Calculated properties

At the PBEsol level, As1 Ge1 Ru2 Sr1 [Fmm2] (Fmm2 order) (remark: doubtful: it relaxed to a cell whose proportions differ from the given one's by over 8%) shows a volume per atom of 18.7 Å3/atom.
At the MACE-MPA-0 (machine-learned potential) level, Ba3 Ir1 O6 [C2/m] shows a formation enthalpy of -2.11 eV/atom.
According to r2SCAN, TiNi2Si6 [Immm] has a DOS near E_F (about ±0.2 eV) of 0.406 states/eV per atom.
According to PBEsol, F5 Fe1 Rb2 [P4/mmm] (+1.5% uniaxial strain along [001]) has a net spin moment of 0.00 μ_B/atom.